Within RPBE on r2SCAN geometries, Sb on Ru's site in amorphous Ru80P20 (mean over sites) (remark: not checked against measurements; a learned potential made the glass; sites were chosen for an easy hop of the host's atom) is found to have a binding energy with an adjacent ruthenium vacancy, positive when binding is favorable of 0.58 eV.